Simulation summary

At the DFT (r2SCAN) level, Pt replacing Si in 3C-silicon carbide [F-43m] (q = +1, 1 unpaired spin) (remark: rough, as its electronic state depends on the k-points) shows a distance between Pt and its 3 nearest C neighbours of 2.03 Å and a 4th shortest Pt–C interatomic distance of 2.05 Å.